Calculated properties

RPBE on r²SCAN geometries run on Be at an Ru site in a-Ru70Ta30, site average (remark: not checked against measurements; a learned potential made the glass; some hops differ from the host atom's; sites were chosen for an easy hop of the host's atom) finished: binding energy of the solute–V_Ru pair at neighbouring sites (positive = bound) = 0.00 eV